Calculated properties

r²SCAN+rVV10 run on bare Mo(110) surface, surface Mo atom (bonded to 10 Mo, and to 2 C and N of the adsorbate; level with the adsorbate-free surface's top heavy atom) beside intact adsorbed imidazole, surface concentration Γ = 0.89 nm⁻² finished: shortest bond length Mo-Mo = 2.65 Å, longest bond length Mo-Mo = 3.33 Å, shortest bond length Mo-C (to the adsorbate) = 2.14 Å, longest bond length Mo-C (to the adsorbate) = 2.25 Å, bond length Mo-N (to the adsorbate) = 2.25 Å